First-principles data

## ScAlN2(110) (Pmc21) on top of FeCo(110) (Pm-3m)
r²SCAN+rVV10 results
remark: this method missed its lab check
out-of-plane static dielectric constant of the film material (bulk value): 10.3
optical permittivity ε_opt of the film material (bulk crystal, along the film normal): 5.37

## La0.5Bi0.5Ga0.5In0.5O3/SrxPb1−xSnO3 (x = 0.5) heterojunction, coherently strained to (001)-oriented K0.5Na0.5NbO3
a dielectric-dependent hybrid with spin–orbit coupling results
Ev(La0.5Bi0.5Ga0.5In0.5O3) - Ev(Sr0.5Pb0.5SnO3): 0.266 eV
calculated energy gap of La0.5Bi0.5Ga0.5In0.5O3: 4.011 eV
calculated energy gap of Sr0.5Pb0.5SnO3: 3.401 eV

## interfacial Na_i in Si0.5Ge0.5/Ge(001), at a coverage of 1.55 × 10¹⁴ atoms cm⁻²
DFT-r2SCAN results
remark: the alloy is an ordered stand-in
energy change on moving the impurity from bulk germanium to the interface: -0.06 eV
ΔE_seg (Si0.5Ge0.5 bulk → interface): -0.03 eV
energy to move the dopant from the germanium interior to the Si0.5Ge0.5 interior: -0.04 eV

## HfCo2 on ZnO(0001)
DFT-r2SCAN results
areal energy density of the interface: -2.57 J/m^2

## Ni(111) on Bi2O3(010) (bismite type)
r²SCAN+rVV10 results
remark: the interface didn't stay intact
interlayer distance at the interface: 1.26 Å

## As_Si substitutional impurity at the TiN(001)∥Si(001) interface, at a coverage of 1.35 × 10¹⁴ atoms cm⁻²
DFT-HSE06 results
remark: an idealized interface; the same calculation in r2SCAN failed its lab check
barrier height for electrons (ΦB,n): 0.38 eV
valence-band Schottky barrier: 0.77 eV

## ZrN–AlGaN2(0001) interface
r²SCAN with HSE06 band edges results
remark: this method failed its lab check
electron Schottky barrier: 1.79 eV
hole Schottky barrier: 2.40 eV

## F-43m AlAs(100) on F-43m GaAs(100), fit 2
DFT-HSE06 results
remark: this method missed its lab check
Ec(AlAs) - Ec(GaAs): 0.10 eV
experimental value: the interface of GaAs with AlAs: conduction band offset 0.29 eV (AlAs's edge is the higher, 300 K)

## film of largely disordered IrMg on amorphous Al2O3, interfacial oxygen 4.5 nm⁻²
r²SCAN with HSE06 band edges results
remark: a learned potential made the glass; doubtful
hole Schottky barrier: 4.574 eV

## Si1−xGex (x = 0.40625)/Si heterojunction, coherently strained to (001)-oriented Si0.75Ge0.25
HSE06 with spin–orbit coupling results
Ec(Si) - Ec(Si0.59375Ge0.40625): -0.296 eV
Ev(Si0.59375Ge0.40625) - Ev(Si): 0.306 eV
calculated energy gap of Si0.59375Ge0.40625: 0.951 eV
calculated energy gap of Si: 0.961 eV

## PtSi–Cd2SeTe(001) interface
DFT-r2SCAN results
areal energy density of the interface: 0.78 J/m^2

## Ca(111) on PbF2(111) (fluorite structure)
r²SCAN+rVV10 results
remark: the interface didn't stay intact
interlayer distance at the interface: -2.65 Å

## Ta2C–SiGe(100) interface
DFT-r2SCAN results
areal energy density of the interface: 1.36 J/m^2

## VNi3(001) (I4/mmm) on top of WO3(001) (P4/nmm)
r²SCAN+rVV10 results
remark: this method failed a lab check: work of separation
work of separation per unit area: 1.85 J/m^2

## I41/amd MoB(001) on I41/amd ZrSiO4(110)
r²SCAN+rVV10 results
minimum interfacial distance: 2.22 Å
interfacial dipole energy: 0.07 eV

## Ti5Si3–diamond(100) interface
r²SCAN with HSE06 band edges results
remark: this method failed its lab check
electron Schottky barrier: 3.85 eV
hole Schottky barrier: 1.45 eV

## monolayer HfSe2 on Pb(100)
r²SCAN+rVV10 with HSE06 band edges results
remark: this method failed a lab check: a barrier's change between two contacts, against spectra
electron Schottky barrier: 0.211 eV
hole Schottky barrier: 0.925 eV

## Cr3Ge–GaN(0001) interface
DFT-r2SCAN results
areal energy density of the interface: 1.94 J/m^2

## Au(001) on VC(001) (rock salt structure)
r²SCAN+rVV10 results
interface separation energy: 1.86 J/m^2
work of adhesion (capped at twice the metal surface energy): 1.86 J/m^2
contact angle: 71 degrees
interlayer distance at the interface: 2.27 Å

## SrO2(001) (I4/mmm) on top of HfO2(001) (Pbca)
r²SCAN+rVV10 results
work of separation per unit area: 1.46 J/m^2
minimum interfacial distance: 2.19 Å
interfacial dipole energy: -2.91 eV

## amorphous BexMg1−xO (x = 0.7) in contact with GaN
dielectric-dependent PBE0 results
remark: a learned potential made the glass
calculated Eg (insulator): 7.366 eV

## AcH2(111) (Fm-3m) on top of MgTiO3(0001) (R-3)
r²SCAN+rVV10 results
minimum interfacial distance: 2.35 Å
interfacial dipole energy: 0.09 eV

## B_Ge or B_Si at the Ge/Si0.25Ge0.75(001) heterointerface, at a coverage of 1.59 × 10¹⁴ atoms cm⁻²
DFT-r2SCAN results
remark: the alloy is an ordered stand-in
ΔE (substituting for Ge in bulk Si0.25Ge0.75, relative to the main interface site): 0.08 eV
ΔE (substituting for Si in bulk Si0.25Ge0.75, relative to the main interface site): 0.08 eV
ΔE (replacing Ge in Si0.25Ge0.75 atomic layer 6, with respect to the main interface site): 0.09 eV
energy to move the dopant from the main interface site to the Si site in the third atomic layer of Si0.25Ge0.75: 0.03 eV
substitutional impurity energy on the silicon site in the second atomic plane of Si0.25Ge0.75, referenced to the principal interface site: 0.02 eV
site energy w.r.t. the main interface site (substituting for Ge, 1st Si0.25Ge0.75 atomic layer): 0.02 eV

## TaC(100) (Fm-3m)/BP(100) (F-43m) interface
r²SCAN+rVV10 with HSE06 band edges results
remark: this method failed a lab check: a barrier's change between two metals on one substrate
electron Schottky barrier: 1.22 eV
hole Schottky barrier: 0.73 eV